Calculated properties

[DFT (PBEsol)] orthorhombic IrWO₄ (#65): ΔE_f = -1.43 eV per atom